PBE+D3(BJ) predicts that neutral Pt on the Se site (site 2 of 2) in Pt3S2Se4 in No. 164 (36 atoms/cell) has an average outward displacement of the defect's nearest neighbors of -0.040 Å and a max. displacement of host atoms of 0.146 Å.

PBE predicts that a neutral vacant O site (next to 6 Mg) in magnesium cadmium oxide Mg5CdO6 in No. 12 (36 atoms/cell) has an average outward displacement of the defect's nearest neighbors of 0.034 Å and a max. displacement of host atoms of 0.053 Å.

PBE gives a neutral vacant Al site in intermetallic Ga2AlBi3 in No. 156 (24 atoms/cell) an average outward displacement of the defect's nearest neighbors of -0.345 Å and a max. displacement of host atoms of 0.428 Å.

r2SCAN predicts that a neutral vacant P site in In4NPAs2 in No. 160 (32 atoms/cell) has an average outward displacement of the defect's nearest neighbors of -0.144 Å and a max. displacement of host atoms of 0.666 Å.

PBEsol gives a neutral vacant Zr site (site 1 of 3) in hafnium zirconium nitride HfZr3N4 in No. 12 (32 atoms/cell) an average outward displacement of the defect's nearest neighbors of 0.080 Å and a max. displacement of host atoms of 0.111 Å.

PBE gives neutral Si on the W site in MoWGeSi3 in No. 11 (24 atoms/cell) an average outward displacement of the defect's nearest neighbors of 0.032 Å and a max. displacement of host atoms of 0.208 Å.

LDA predicts that neutral Rb on the K site in KRbBrI in No. 160 (28 atoms/cell) has an average outward displacement of the defect's nearest neighbors of 0.080 Å and a max. displacement of host atoms of 0.086 Å.

r2SCAN predicts that a neutral vacant Nb site in niobium phosphide NbP in No. 109 (36 atoms/cell) has an average outward displacement of the defect's nearest neighbors of -0.007 Å and a max. displacement of host atoms of 0.061 Å.

PBEsol predicts that a neutral vacant W site in hafnium tungsten oxide HfWO4 in No. 123 (24 atoms/cell) has an average outward displacement of the defect's nearest neighbors of 0.272 Å and a max. displacement of host atoms of 0.275 Å.

PBEsol gives a neutral vacant N site (next to 4 Ti and 2 Zr) in zirconium titanium nitride ZrTiN2 in No. 59 (32 atoms/cell) an average outward displacement of the defect's nearest neighbors of 0.100 Å and a max. displacement of host atoms of 0.143 Å.

PBEsol predicts that a neutral vacant Ni site in L11 CuNi (32 atoms/cell) has an average outward displacement of the defect's nearest neighbors of -0.019 Å and a max. displacement of host atoms of 0.038 Å.

r2SCAN predicts that a neutral vacant Se site in zincblende CdSe (32 atoms/cell) has an average outward displacement of the defect's nearest neighbors of -0.467 Å and a max. displacement of host atoms of 0.467 Å.

PBEsol predicts that a neutral Nb vacancy in Ta3Nb2C5 in C2/m (30-atom cell) has an average outward displacement of the defect's nearest neighbors of 0.033 Å and a max. displacement of host atoms of 0.099 Å.

r2SCAN gives a neutral vacant Si site in Zr3HfSi4S4 in No. 107 (24 atoms/cell) an average outward displacement of the defect's nearest neighbors of 0.005 Å and a max. displacement of host atoms of 0.081 Å.

PBE predicts that a neutral vacant P site (site 2 of 3) in B3Al3P5As in No. 25 (24 atoms/cell) has an average outward displacement of the defect's nearest neighbors of 0.447 Å and a max. displacement of host atoms of 0.448 Å.

r2SCAN gives neutral Si on the Ni site in cobalt nickel silicide CoNiSi4 in No. 166 (24 atoms/cell) an average outward displacement of the defect's nearest neighbors of 0.093 Å and a max. displacement of host atoms of 0.096 Å.

PBE gives a neutral vacant W site in intermetallic WAl5 in No. 182 (36 atoms/cell) an average outward displacement of the defect's nearest neighbors of -0.001 Å and a max. displacement of host atoms of 0.052 Å.

PBE predicts that a neutral vacant Si site (site 1 of 4) in SnSi4C5 in No. 160 (30 atoms/cell) has an average outward displacement of the defect's nearest neighbors of 0.254 Å and a max. displacement of host atoms of 0.410 Å.

LDA gives a neutral Se vacancy in Pt2HgSe3 in P-3m1 (36-atom cell) an average outward displacement of the defect's nearest neighbors of -0.126 Å and a max. displacement of host atoms of 0.221 Å.

PBEsol gives a neutral vacant Si site in platinum silicide Pt2Si in No. 69 (+1.2% biaxial strain in the (110) plane, 24-atom supercell) an average outward displacement of the defect's nearest neighbors of -0.035 Å and a max. displacement of host atoms of 0.035 Å.

PBEsol predicts that a neutral vacant Al site in barium lanthanum aluminum silicide BaLaAl2Si2 in No. 191 (36 atoms/cell) has an average outward displacement of the defect's nearest neighbors of -0.173 Å and a max. displacement of host atoms of 0.176 Å.

LDA gives neutral Mo on the Ge site in MoGeSi in No. 107 (27 atoms/cell) an average outward displacement of the defect's nearest neighbors of -0.010 Å and a max. displacement of host atoms of 0.042 Å.

PBEsol gives a neutral vacant O site (next to 1 Ge and 1 Zr) in Zr2GeSiO8 in No. 115 (24 atoms/cell) an average outward displacement of the defect's nearest neighbors of -0.290 Å and a max. displacement of host atoms of 0.411 Å.

r2SCAN predicts that a neutral vacant Zn site (site 1 of 2) in cadmium zinc oxide CdZnO2 in No. 156 (32 atoms/cell) has an average outward displacement of the defect's nearest neighbors of 0.205 Å and a max. displacement of host atoms of 0.263 Å.